chalcopyrite cadmium tin phosphide in I4̄2d, No. 122, +4.5% shear deformation between [001] and [100]; HSE06; lowest zone-center optical phonon frequency (negative if imaginary) 62.13 cm^-1
Hf₄Ga₃Si₅ in Cm, No. 8; PET-OMat-S (machine-learned potential); formation enthalpy -0.49 eV atom⁻¹